[GLLB-SC] B4P3Sb (space group I-42m): electron effective mass = 0.31 mₑ
[PBEsol] Sn2CaTe3 (001) (space group Immm), 13.4 Å thick: surface energy σ = 0.46 J/m2
[LMBJ] HgMgTe2 (space group P-4m2), point defect V(Te)^×, supercell of 32 atoms: calculated widest band gap in the vicinity of the Fermi level = 1.439 eV, calculated electronic gap between occupied and empty levels = 1.439 eV
[r2SCAN] Cd2Mg2S3Te (space group Cmmm), point defect Cd(Mg)^×, supercell of 32 atoms: mean outward NN displacement Δr around the defect = 0.055 Å, largest displacement of a host atom = 0.071 Å